DFT results

[scalar-relativistic PBE0] an isolated pair of neutral Si and W atoms, lowest electronic state found, spin-unrestricted (remark: unlike r2SCAN's): net number of unpaired spins at a separation of 1 Å = 0.00
[scalar-relativistic r2SCAN] neutral Rb atom interacting with a neutral Os atom in vacuum, lowest-energy spin-unrestricted solution found: net number of unpaired spins at a separation of 0.35 Å = 3, net number of unpaired spins at a separation of 0.4 Å = 1, net number of unpaired spins at a separation of 0.45 Å = 1, net number of unpaired spins at a separation of 0.5 Å = 1, net number of unpaired spins at a separation of 0.6 Å = 1, net number of unpaired spins at a separation of 0.7 Å = 1
[scalar-relativistic r2SCAN] neutral Te atom interacting with a neutral Cs atom in vacuum, lowest-energy spin-unrestricted solution found: net number of unpaired spins at a separation of 1 Å = 1, net number of unpaired spins at a separation of 1.1 Å = 1, net number of unpaired spins at a separation of 1.2 Å = 1, net number of unpaired spins at a separation of 1.3 Å = 1, net number of unpaired spins at a separation of 1.4 Å = 1, net number of unpaired spins at a separation of 1.5 Å = 1
[scalar-relativistic r2SCAN] neutral Ca atom interacting with a neutral Xe atom in vacuum, lowest-energy spin-unrestricted solution found: net number of unpaired spins at a separation of 1.4 Å = 2, net number of unpaired spins at a separation of 1.5 Å = 0.00, net number of unpaired spins at a separation of 1.6 Å = 0.00, net number of unpaired spins at a separation of 1.8 Å = 0.00, net number of unpaired spins at a separation of 2 Å = 0.00, net number of unpaired spins at a separation of 2.2 Å = 0.00
[scalar-relativistic r2SCAN] an isolated pair of neutral F and Kr atoms, lowest electronic state found, spin-unrestricted: net number of unpaired spins at a separation of 0.45 Å = 1, net number of unpaired spins at a separation of 0.5 Å = 1, net number of unpaired spins at a separation of 0.6 Å = 1, net number of unpaired spins at a separation of 0.7 Å = 1, net number of unpaired spins at a separation of 0.8 Å = 1, net number of unpaired spins at a separation of 0.9 Å = 1
[scalar-relativistic PBE0] an isolated pair of neutral Se and Rh atoms, lowest electronic state found, spin-unrestricted (remark: unlike r2SCAN's): net number of unpaired spins at a separation of 1.5 Å = 3, net number of unpaired spins at a separation of 1.6 Å = 3
[scalar-relativistic Hartree-Fock] neutral Ne atom interacting with a neutral Ga atom in vacuum, lowest-energy spin-unrestricted solution found (remark: unlike r2SCAN's): net number of unpaired spins at a separation of 0.15 Å = 3, net number of unpaired spins at a separation of 0.2 Å = 3, net number of unpaired spins at a separation of 0.8 Å = 3
[scalar-relativistic r2SCAN] neutral He atom interacting with a neutral Al atom in vacuum, lowest-energy spin-unrestricted solution found: net number of unpaired spins at a separation of 1.2 Å = 1, net number of unpaired spins at a separation of 1.3 Å = 1, net number of unpaired spins at a separation of 1.4 Å = 1, net number of unpaired spins at a separation of 1.5 Å = 1, net number of unpaired spins at a separation of 1.6 Å = 1, net number of unpaired spins at a separation of 1.8 Å = 1
[scalar-relativistic r2SCAN] neutral Ar atom interacting with a neutral In atom in vacuum, lowest-energy spin-unrestricted solution found: net number of unpaired spins at a separation of 1.2 Å = 1, net number of unpaired spins at a separation of 1.3 Å = 1, net number of unpaired spins at a separation of 1.4 Å = 1, net number of unpaired spins at a separation of 1.5 Å = 1, net number of unpaired spins at a separation of 1.6 Å = 1, net number of unpaired spins at a separation of 1.8 Å = 1
[scalar-relativistic r2SCAN] neutral Ru atom interacting with a neutral Sn atom in vacuum, lowest-energy spin-unrestricted solution found: net number of unpaired spins at a separation of 1.5 Å = 0.00, net number of unpaired spins at a separation of 1.8 Å = 2, net number of unpaired spins at a separation of 2 Å = 2, net number of unpaired spins at a separation of 2.2 Å = 2
[scalar-relativistic Hartree-Fock] neutral Mo atom interacting with a neutral Os atom in vacuum, lowest-energy spin-unrestricted solution found (remark: unlike r2SCAN's): net number of unpaired spins at a separation of 0.35 Å = 2, net number of unpaired spins at a separation of 0.8 Å = 4, net number of unpaired spins at a separation of 1.1 Å = 4, net number of unpaired spins at a separation of 1.2 Å = 2
[scalar-relativistic CCSD(T)] neutral Y atom interacting with a neutral Re atom in vacuum, lowest-energy spin-unrestricted solution found (remark: unlike r2SCAN's): net number of unpaired spins at a separation of 2.2 Å = 0.00
[scalar-relativistic r2SCAN] an isolated pair of neutral Co and Cs atoms, lowest electronic state found, spin-unrestricted: net number of unpaired spins at a separation of 0.9 Å = 0.00, net number of unpaired spins at a separation of 1 Å = 0.00, net number of unpaired spins at a separation of 1.1 Å = 0.00, net number of unpaired spins at a separation of 1.2 Å = 0.00, net number of unpaired spins at a separation of 1.3 Å = 0.00, net number of unpaired spins at a separation of 1.4 Å = 0.00
[scalar-relativistic CCSD(T)] neutral Li atom interacting with a neutral I atom in vacuum, lowest-energy spin-unrestricted solution found (remark: unlike r2SCAN's): net number of unpaired spins at a separation of 0.15 Å = 2
[scalar-relativistic r2SCAN] an isolated pair of neutral Se and Te atoms, lowest electronic state found, spin-unrestricted: net number of unpaired spins at a separation of 1.5 Å = 2, net number of unpaired spins at a separation of 1.6 Å = 2, net number of unpaired spins at a separation of 1.8 Å = 2, net number of unpaired spins at a separation of 2 Å = 2, net number of unpaired spins at a separation of 2.2 Å = 2
[scalar-relativistic r2SCAN] an isolated pair of neutral Mn atoms, lowest electronic state found, spin-unrestricted: net number of unpaired spins at a separation of 1.4 Å = 2, net number of unpaired spins at a separation of 1.5 Å = 2, net number of unpaired spins at a separation of 2.2 Å = 10